{"compound": "zinc-blende GaP", "space_group": "F-43m", "system": "Mg on Ga's site next to a vacancy of P, in its lowest form at each charge", "method": "DD-r2SCAN", "remark": "not checked against measurements", "Ω_rel at q = 0 [Å³]": -6.4, "(dE_f/dε_∥)_min over orientations, (001) biaxial strain, tension positive, q = 0 [meV/%]": 36, "(dE_f/dε_∥)_max over orientations, (001) biaxial strain, tension positive, q = 0 [meV/%]": 53, "minimum ∂E_form/∂ε over orientations, uniaxial tension along [110] with lateral relaxation, charge state 0 [meV/%]": 4, "maximum ∂E_form/∂ε over orientations, uniaxial tension along [110] with lateral relaxation, charge state 0 [meV/%]": 39}
{"compound": "bare Ag(111)", "system": "Cl atom (bonded to 3 Ag of the surface) of the adsorbed product of the step TiCl4 → TiCl3* + Cl*, coverage 0.87 per nm²", "method": "r2SCAN ΔSCF on r2SCAN+rVV10 geometries", "remark": "its lab check passed, but had no case like this; the product may have lower forms", "Cl 2p3/2 binding energy (referenced to the Fermi level, calibrated to one measured line) [eV]": 197.65}
{"compound": "inward migration of atomic hydrogen at the (100) surface of tungsten", "system": "1.2 H/nm², most stable surface site → most stable subsurface site within the top 2.15 Å", "method": "rev-vdW-DF2", "remark": "this method missed its lab check", "ZPE-uncorrected overall barrier [eV]": 1.65, "ZPE correction to Ea [eV]": 0.03, "ν0(300 °C) [s⁻¹]": 7.6e+12}
{"compound": "transition state of the gas-phase ligand exchange Ni(CH2CHCH2)Cp + SiH2I2 → NiCpI + SiH2ICH2CHCH2", "system": "singlet PES, step 2/2", "method": "ωB97X-D3(BJ)", "nickel–carbon distance for the bond that the reaction cleaves [Å]": 2.04, "Ni–C Mayer BO (bond cleaved in the reaction)": 0.59, "silicon–iodine distance for the bond that the reaction cleaves [Å]": 3.25, "Si–I Mayer BO (bond cleaved in the reaction)": 0.09, "distance between the Ni and I atoms that become bonded in the reaction [Å]": 2.45, "Mayer bond order (MBO) of the Ni–I bond created during the reaction": 0.97}
{"compound": "amorphous multicomponent oxide with In, Ga and Zn cations in a mole ratio of 1:4:1", "system": "O atom (bonded to 4 Ga at 1.89 to 2.12 Å), melt-quench model no. 8, without defects", "method": "HSE06 on r2SCAN geometries", "remark": "such values missed their lab check; a learned potential made the glass", "oxygen-17 quadrupolar coupling C_Q [MHz]": 1.92}
{"compound": "AuAl2 intermetallic", "space_group": "Fm-3m, cubic", "system": "Pt solute, rich limits from the elemental reference phases or the onset of spontaneous vacancy formation, neglecting secondary compound phases", "method": "PBEsol on r2SCAN geometries", "remark": "the same calculation in r2SCAN missed its lab check; this route is in doubt", "equilibrium activation energy for diffusion by the Al vacancy mechanism, relative to its most stable site (Au-rich limit) [eV]": 3.24, "activation energy for Al-vacancy-mediated diffusion at equilibrium under Al-rich conditions, referenced to the most stable site [eV]": 5.96}
{"compound": "titanium aluminum nitride (TiAlN2)", "space_group": "I41/amd, tetragonal", "system": "point defect Cd_{Ti}, ordered alloy", "method": "DFT (r2SCAN)", "remark": "not checked against measurements", "Cd impurity formation energy, referenced to bulk Cd and bulk Ti [eV]": 5.66}
{"compound": "Ni2Al3", "space_group": "P-3m1", "method": "optB86b-vdW on r2SCAN geometries", "ΔHf [eV/atom]": -0.62, "experiment": "formation enthalpy -67.5 kcal/mol, or -0.585 eV/atom (298 K)"}
{"compound": "amorphous InGaZnO4 with 6.9 OH per nm²", "system": "N atom (in C8H19N2Ta; bonded to C and Ta) of the adsorbed product of the step O-H* + O-Ta(NtBu)(NEt2)2* → (O)2Ta(NtBu)(NEt2)* + HNEt2 (earlier: Ta(NtBu)(NEt2)3 binds at O-H and loses NEt2 as HNEt2), coverage 0.86 per nm²", "method": "HSE06 ΔSCF on r2SCAN+rVV10 geometries", "remark": "not checked against measurements; one small patch, and a learned potential made the glass; the surface is metastable, as it has a lower form; the product may have lower forms", "core-level N 1s binding-energy shift (relative to N bonded to C and Ta in gaseous Ta(NtBu)(NEt2)3) [eV]": -0.73}
{"compound": "amorphous oxide of In and Zn in the atomic ratio 2:1", "system": "In atom (bonded to 5 O; 3.85 Å from the defect) at an O vacancy holding two H (charge +2; as one H on metal and a hydroxyl; the missing O was bonded to 1 In and 2 Zn; nearest metals Zn at 1.7 Å, In at 2.1 Å, Zn at 2.5 Å, In at 3.4 Å and In at 3.5 Å)", "method": "HSE06 on r2SCAN geometries", "remark": "such values missed their lab check, which had only other elements; a learned potential made the glass", "¹¹⁵In NMR quadrupolar coupling parameter C_Q [MHz]": -204}
{"compound": "Ag3Sn intermetallic", "space_group": "Pmmn, orthorhombic", "system": "D0a, axes ordered b < c < a, [100] tension with all other stress components relaxed to zero", "method": "DFT (PBEsol)", "remark": "the same calculation in r2SCAN missed its lab check", "ideal tensile strength (first maximum of the true stress) [GPa]": 3.17}
{"compound": "hafnium zirconium oxide (HfZrO4)", "space_group": "Pc, monoclinic", "system": "Al_{Hf}-Ga_{Hf}, polar orthorhombic phase, Hf and Zr in alternate (001) planes, charge -1, spin 1/2, about C1 symmetry, nucleus: Al with 6 O at 1.85 to 2.04 Å, part of the defect, 1.85 Å from the atom with the most spin", "method": "hybrid DFT (HSE06)", "remark": "this charge is never the stable one", "quadrupole coupling constant CQ(²⁷Al) [MHz]": -6.14, "η": 0.50, "atomic spin population (Voronoi partitioning) [electrons]": -0.009, "l = 0 projected spin population in the atom's PAW sphere [electrons]": -0.004, "p contribution to the site's PAW-sphere spin magnetisation [electrons]": -0.005, "d-projected spin magnetization within the atom's PAW sphere [electrons]": -0.001}
{"compound": "hafnium nitride (HfN)", "space_group": "Fm-3m, cubic", "system": "freestanding 0.39-nm-thick (111)-oriented thin film, thickness 3 atomic layers, two Hf-terminated surfaces, T = 300 K, I ∥ [10-1]", "method": "RPBE on rescaled r2SCAN geometries", "remark": "not checked against measurements", "width-normalized ballistic conductance at ΔEF = -0.2 eV [G₀/nm]": 7.37, "width-normalized ballistic conductance at ΔEF = -0.1 eV [G₀/nm]": 6.43, "width-normalized ballistic conductance at ΔEF = +0.1 eV [G₀/nm]": 5.20, "width-normalized ballistic conductance at ΔEF = +0.2 eV [G₀/nm]": 5.59}
{"compound": "added helium atom in amorphous Ta2N", "system": "saddle point that sets the percolation threshold energy in one cell, nearby Ta at 1.90, 2.00 and 2.30 Å", "method": "DFT (r2SCAN)", "remark": "a learned potential made the glass; no mode is imaginary here, as the unstable one also moves the host", "He vib. freq. (lowest of 3, fixed host) [1/cm]": 183, "frequency of the second-lowest of the three helium vibrational modes with the host held fixed [1/cm]": 598, "wavenumber of the highest of three localised helium modes in a rigid host [1/cm]": 808}
{"compound": "amorphous oxide of In and Ga in the atomic ratio 1:5", "system": "O atom (bonded to 1 In and 2 Ga; 3.04 Å from the defect) at interstitial H (charge -1; as a hydroxyl; nearest metals Ga at 2.4 Å, Ga at 2.7 Å, In at 2.7 Å, Ga at 2.8 Å and In at 3.2 Å)", "method": "DFT (r2SCAN)", "remark": "not checked against measurements; a learned potential made the glass; it may ionize in a larger cell; metals trap two of the electrons, and in HSE06 such forms are almost never as stable as charge +1; without the cell's charged background, about 0.2 eV higher per unit of positive charge; with the core hole its sign may differ", "initial-state O 1s core-level binding energy shift relative to the O average in the defect-free film [eV]": -0.23, "change in the atom's initial-state O 1s binding energy on introducing the defect [eV]": -0.18}
{"compound": "aqueous [Cu(C4H2O4)(H2O)2]⁻ ion", "system": "T-shaped, singlet, ligand bound by 1 carboxyl O; ligand, in any protonation state: maleate", "method": "B3LYP-D4/C-PCM with no outer waters", "Cu–O_carboxyl bond distance [Å]": 1.917, "shortest Cu–O(aqua) bond length [Å]": 1.971, "longest Cu–OH2 bond length [Å]": 2.319}